DFT results

Within r2SCAN, the (100) surface of In4GaP3As2 (Imm2) (8.3 Å film) is found to have a mean distance to the nearest neighbour of 2.481 Å, a distance between the film's outermost nuclei of 7.092 Å and a shortest distance between two atoms of 2.324 Å.
A film with its surfaces parallel to the (100) planes of HfWSi (approx. thickness 10 Å, Zr instead of the outermost Hf) was studied in PBEsol, where its mean distance to the nearest neighbour equals 2.553 Å, its height between the outermost atoms equals 9.375 Å and its distance from a replaced site to the nearest atom of the rest of the film equals 2.645 Å.